DFT-PBEsol run on cubic BaH2 (Fm-3m), Sr substitutional on Ba, 1 in 16 finished: substitution energy E_sub = -0.10 eV
MACE-MPA-0 (machine-learned potential) run on monoclinic HfZr2TiSi4 (Pm), Nb substitutional on Ti, 1 in 4 finished: substitution energy E_sub = 0.23 eV
DFT-r2SCAN run on delta′-Ti2N, C substitutional on N, 1 in 10 finished: substitution energy E_sub = 2.00 eV
DFT-PBEsol run on hexagonal Mo3TlTe3 (P6_3/m), Cd substitutional on Tl, 1 in 4 finished: substitution energy E_sub = 0.69 eV
DFT-PBEsol run on rhombohedral Mg3Al2O6 (R3m), Sb substitutional on Mg (site 2 of 3), 1 in 12 finished: substitution energy E_sub = 6.43 eV
DFT-PBE run on MgMnTe2 (P-4m2), In substituting for Mg, 1 in 8 finished: substitution energy E_sub = 1.55 eV
r²SCAN+D4 run on beta-LiAl, Ag substitutional on Li, 1 in 16 finished: substitution energy E_sub = 0.52 eV
revPBE+D3(BJ) run on orthorhombic MgZn2O3 (Pmm2), N substitutional on O (site 4 of 4), 1 in 24 (remark: doubtful: it includes the strain energy of another functional's geometry) finished: substitution energy E_sub = 4.98 eV
r²SCAN+rVV10 run on hexagonal MoWSe4 (P-6m2), As substitutional on Se (next to 3 Mo), 1 in 16 (remark: doubtful: it includes the strain energy of another functional's geometry) finished: substitution energy E_sub = 1.56 eV
r²SCAN+rVV10 run on InTe, Sb substitutional on Te in a sheet, 1 in 18 (remark: doubtful: it includes the strain energy of another functional's geometry) finished: substitution energy E_sub = 1.56 eV
DFT-PBEsol run on cubic K2Sn2O3, In substitutional on Sn, 1 in 8 finished: substitution energy E_sub = 0.99 eV
SevenNet-0 (machine-learned potential) run on cubic Co3RhAl4 (Im-3m), In substitutional on Al, 1 in 16 finished: substitution energy E_sub = 1.92 eV
DFT-r2SCAN run on monoclinic TaSbO5 (Pm), W substitutional on Sb, 1 in 4 (remark: doubtful: it includes the strain energy of another functional's geometry) finished: substitution energy E_sub = -2.57 eV
DFT-PBEsol run on Al2TeSe, Cl substitutional on Se in a sheet, 1 in 9 finished: substitution energy E_sub = 0.87 eV
r²SCAN+SOC run on cubic CdZn3Se4 (P-43m), Sb substitutional on Cd, 1 in 4 (remark: doubtful: it includes the strain energy of another functional's geometry) finished: substitution energy E_sub = 3.66 eV
LAK run on famatinite-type Cu3AsSe4, Hg substitutional on Cu (site 1 of 2), 1 in 12 (remark: doubtful: it includes the strain energy of another functional's geometry) finished: substitution energy E_sub = 1.06 eV